Calculated properties

Compound & Space group & measured & Functional & Remark & Result \\
\hline
KAlC & P63/mmc & - & DFT-r2SCAN & - & mean atomic volume 18.2 Å³ per atom \\
alpha-Sn & Fd-3m & density = 5.76 g/cm³ (α, 293 K), cohesive energy = 72 kcal/mol (grey tin, diamond structure, enthalpy of atomisation at 298 K) & DFT-r2SCAN & - & theoretical density 5.57 g cm⁻³; energy above the convex hull of competing phases 0 meV/atom; atomisation energy per atom 3.26 eV/atom; density of states at the Fermi level 0.01 per eV per atom \\
L12 scandium trialuminide & - & - & DFT-r2SCAN & - & mean atomic volume 17.1 Å³ per atom \\
Cs2Pa(O2)F5 & C2/c, No. 15 & - & DFT-HSE06 & - & calculated band-gap energy 4.59 eV \\
Ca2Ir3Zn14 & R-3m & - & DFT-r2SCAN & - & mean atomic volume 15.9 Å³ per atom \\
Ba2La2Cu2ZnSiO10 & Aea2, No. 41 & - & DFT-HSE06 & - & calculated minimum direct band gap 3.36 eV \\
PtRhF8 & C2, No. 5 & - & DFT-r2SCAN & the magnetic order is undecided & magnetization M 0.00 Bohr magnetons per atom \\
copper monoxide & P42/mmc, No. 131 & CuO (monoclinic, C2/c): formation enthalpy = -157.3 kJ/mol & DFT-r2SCAN & - & ΔE_f -0.76 eV/atom \\
CaTiF6 & Fm-3m & - & DFT-HSE06 & - & calculated band-gap energy 7.13 eV \\
NaEuPO4 & P1, No. 1 & - & DFT-r2SCAN & the magnetic order is undecided & magnetization M 1.00 Bohr magnetons per atom \\
cadmium nitride & R-3c, No. 167 & Cd3N2 (Ia-3): density = 7.67 g/cm³ & DFT-r2SCAN & - & theoretical density 7.78 g cm⁻³; atomisation energy per atom 2.12 eV/atom; density of states at the Fermi level 0.037 per eV per atom \\
Ba3Cd2O3S2 & R3m, No. 160 & - & evGW0 from PBE & - & evGW0 direct band gap 3.59 eV \\